Calculated properties

At the PET-OMat-S (machine-learned potential) level, the neutral Cu vacancy in CZTS (Cu2ZnSnS4) (P-42m) (32-atom supercell, elemental reference states) shows a ΔEf of 0.64 eV.
At the r2SCAN level, a neutral Nb vacancy (6-fold site) in a sheet of Nb2CSSe (35-atom cell, from the pure elements) shows a ΔEf of 5.96 eV.
At the PET-OMat-S (machine-learned potential) level, the neutral B vacancy (next to 1 As and 3 Sb) in As3 B5 P1 Sb1 (R3m) (40-atom supercell, elemental reference states) shows a ΔEf of -0.06 eV.
According to PBEsol, a neutral Mn interstitial in Cs2SrMnBr6 (P-3m1) (30-atom cell, from the pure elements) has a ΔEf of 2.82 eV.
At the AM05 level, a neutral Na interstitial in NaGeP (R3m) (48-atom cell, from the pure elements) (remark: doubtful: it includes the strain energy of another functional's geometry) shows a ΔEf of 1.28 eV.
According to r2SCAN, the neutral Pt vacancy in In1 Pt2 Sc2 (P4/mbm) (30-atom supercell, elemental reference states) has a ΔEf of 2.11 eV.
According to SCAN+rVV10, the neutral vanadium self-interstitial in Be1 O6 V2 (C2) (36-atom supercell, elemental reference states) (remark: doubtful: it includes the strain energy of another functional's geometry) has a ΔEf of -3.17 eV.
According to r2SCAN, a neutral In vacancy in Ti4InSbN2 (P-6m2) (32-atom cell, from the pure elements) has a ΔEf of 2.16 eV.
According to PET-MAD-S 1.6 (machine-learned potential), the neutral Si vacancy (site 7 of 7) in C3 Ge4 Si7 (Cm) (42-atom supercell, elemental reference states) has a ΔEf of 0.90 eV.
At the PBEsol level, a neutral In vacancy (site 1 of 5) in In5Al3As8 (Pm) (32-atom cell, from the pure elements) (remark: doubtful) shows a ΔEf of 3.06 eV.
At the r2SCAN level, the neutral N vacancy (site 1 of 2) in Al1 N6 Sc2 Y3 (C2/m) (36-atom supercell, elemental reference states) shows a ΔEf of 3.64 eV.
At the r2SCAN level, a neutral Ga vacancy (site 2 of 2) in Ga2AlSb3 (P63mc) (36-atom cell, from the pure elements) (remark: doubtful) shows a ΔEf of 2.54 eV.
At the PET-OMat-S (machine-learned potential) level, the neutral N vacancy (site 3 of 3) in N4 O1 Ti8 (P-4m2) (26-atom supercell, elemental reference states) shows a ΔEf of 3.97 eV.
According to PBEsol, neutral Si on the Ge site (site 1 of 2) in Ge1 Si5 (R3) (48-site supercell, μ_Si at the Si-rich limit) has a ΔEf of 0.05 eV.
According to BLYP, the neutral O vacancy (next to 1 Ge and 2 Hf) in Ge1 Hf2 O8 Sn1 (C2/m) (36-atom supercell, elemental reference states) (remark: doubtful: it includes the strain energy of another functional's geometry) has a ΔEf of 4.37 eV.
At the SevenNet-0 (machine-learned potential) level, a neutral Ga-on-Mg antisite in Mg2Ga5 (I4/mmm) (28-atom cell, Mg-rich) shows a ΔEf of 0.59 eV.
At the PBEsol level, the neutral Hg vacancy in Hg1 Mn1 O3 (R-3) (40-atom supercell, elemental reference states) shows a ΔEf of 1.28 eV.
According to PET-MAD-S 1.6 (machine-learned potential), the neutral Al vacancy in Al1 Ga5 P4 Sb2 (Pmm2) (48-atom supercell, elemental reference states) has a ΔEf of 3.95 eV.
At the MS-PBEl level, the neutral Ga vacancy in As1 Ga1 Ra1 (P3m1) (27-atom supercell, elemental reference states) (remark: doubtful: it includes the strain energy of another functional's geometry) shows a ΔEf of 0.04 eV.
According to r2SCAN+rVV10, neutral As on the Nb site (site 3 of 3) in As3 Nb4 P3 Ta2 (C2) (36-atom supercell, elemental reference states) (remark: doubtful: it includes the strain energy of another functional's geometry) has a ΔEf of 4.85 eV.
At the r2SCAN level, the neutral F self-interstitial in Ca1 F6 Ga1 Li1 (P312) (27-atom supercell, elemental reference states) shows a ΔEf of 0.77 eV.
At the r2SCAN+D3(BJ) level, a neutral Hf interstitial in Hf2Zr2TaSe10 (P-3m1) (45-atom cell, from the pure elements) shows a ΔEf of -0.62 eV.
At the PBEsol level, the neutral Ag vacancy (site 2 of 2) in Ag3 O8 Pd1 Sc3 (C2/m) (30-atom supercell, elemental reference states) shows a ΔEf of 1.23 eV.
According to MS0, a neutral Na vacancy (site 1 of 2) in Na2CdMnCl6 (R3) (30-atom cell, from the pure elements) (remark: doubtful: it includes the strain energy of another functional's geometry) has a ΔEf of 4.08 eV.